DFT results

## RbCu2P (Fd-3m)
HSEsol results
theoretical E_gap: 2.1 eV

## Hf2FeCoAs2 (I-42d, No. 122)
PBE results
atomic volume: 17 A^3/atom